Al₃GaInN₅ in R3m, +1% equibiaxial strain in (0001) | r²SCAN | harmonic mean of the directional hole effective masses: 0.716 mₑ
cubic CdKF₃ in Pm-3m | WC (remark: doubtful) | harmonic mean of the directional hole effective masses: 1.046 mₑ
SnGe₂SiO₈ in Imm2, at p = 4 GPa | GGA-PBE | harmonic mean of the directional hole effective masses: 1.379 mₑ
Mg₃S₂Se in P-6m2 | DFT-LDA | harmonic mean of the directional hole effective masses: 0.514 mₑ